Within a collision-limit estimate on r2SCAN-D4//PBE0-D3(BJ), the gas-phase reaction TeH → Te + H (remark: not checked against measurements; spin-orbit coupling is treated only roughly) is found to have a log10 of an upper bound on the high-pressure rate constant in s⁻¹ at 200 °C of -15.2, a log10 of an upper bound on the high-pressure rate constant in s⁻¹ at 300 °C of -9.9 and a log10 of an upper bound on the high-pressure rate constant in s⁻¹ at 400 °C of -6.2.
Within ωB97M-V//r2SCAN+rVV10, the reaction Hf(CF3COO)2* + CF3COOH(g) → Hf(CF3COO)3* + H* (on O) at a top Hf atom (originally bonded to 5 O) on amorphous HfO2 with an unpassivated surface (1.19 nm² surface cell) (remark: not checked against measurements; a state may be metastable; one patch of a glass that a learned potential made) is found to have an energy change on ligand uptake of -1.16 eV.
Within r2SCAN, an O atom (bonded to 3 In and 1 Ga; to 2 In and 1 Ga without the defect; 3.30 Å from the defect) at interstitial H (charge -1; as a hydroxyl; nearest metals In at 2.6 Å, In at 2.7 Å, In at 2.7 Å, Zn at 2.8 Å and Ga at 2.9 Å) in amorphous In-Ga-Zn oxide (In:Ga:Zn = 5:1:6) (remark: not checked against measurements; a learned potential made the glass; metals trap two of the electrons, and in HSE06 such forms are almost never as stable as charge +1; includes a lasting rearrangement of the glass; without the cell's charged background, about 0.2 eV higher per unit of positive charge; with the core hole its sign may differ) is found to have an initial-state chemical shift of the O 1s binding energy from its mean in the defect-free film of 0.46 eV and a ΔE_B(O 1s, initial state) with respect to the same site in the defect-free cell of 0.27 eV.
the reaction SiH4* → SiH3* + H* on Si-terminated tetragonal MoSi2(112) precovered with 4.0 N(CH3)2 per nm² (surface cell area 1.24 nm²) was studied in harmonic transition-state theory on rev-vdW-DF2 (remark: this method missed its lab check on clean surfaces' barriers; an adsorbed state may be short-lived; the saddle has no imaginary mode on a rigid slab), where its log10 of the reverse rate coefficient in s⁻¹ per surface site at 300 °C, for unit coverages of the reacting species equals 1.0.
Within LAK ΔSCF on r2SCAN geometries, an N atom (bonded to 5 Ta at 2.07 to 2.34 Å; 2.3 Å from the defect's centre; 4.0 Å into the electrode from the electrode's outer plane) at interstitial O (3.3 Å into the electrode from the electrode's outer plane) in a stack of amorphous Al2O3 capacitor with TaN(001) electrodes and 4.8 excess O atoms per nm² (remark: atoms' shifts narrowly missed their lab check; one small model of the interface; the stack has a lower, rebuilt form; includes a wider rearrangement of the stack) is found to have a N 1s core-electron binding energy (CEBE) from the Fermi level, with one-line calibration to experiment of 397.00 eV and a N 1s CLS vs. the average BE in the defect-free electrode interior of -1.11 eV.
N_S (inner site) in free-standing monolayer TiS3 was studied in HSE06 (remark: such values missed their lab check), where its (+/0) thermodynamic transition level above the valence band edge equals 0.13 eV, its (+/0) thermodynamic transition level below the conduction band edge equals 0.96 eV, its position of the +1/0 defect transition level relative to E_vac equals -5.64 eV, its (0/−) thermodynamic transition level above the valence band edge equals 0.65 eV, its (0/−) thermodynamic transition level below the conduction band edge equals 0.45 eV and its position of the 0/-1 defect transition level relative to E_vac equals -5.12 eV.
hydrogen interstitial defect in a-In-Ga-O, In/Ga = 3/1 (electron chemical potential at the CBM, ½H2 as the reservoir) was studied in HSE06 (remark: a learned potential made the glass; not checked against measurements), where its formation energy spread (1σ) over sites at charge +1 equals 0.19 eV.
An Al atom (bonded to 4 O at 1.76 to 1.79 Å; 5.3 Å into the amorphous Al2O3 from the electrode's outer plane) in a stack of a-Al2O3 between tungsten (110) contacts was studied in LAK ΔSCF on r2SCAN geometries (remark: atoms' shifts narrowly missed their lab check; one small model of the interface; the stack has a lower, rebuilt form; the shift's zero is unsure by a few tenths of an eV; the frozen core made Al's shifts 12% off in test molecules), where its core-level shift (CLS) of Al 2p from its mean binding energy in amorphous Al2O3 between 3 and 5.5 Å from the metal equals -0.04 eV.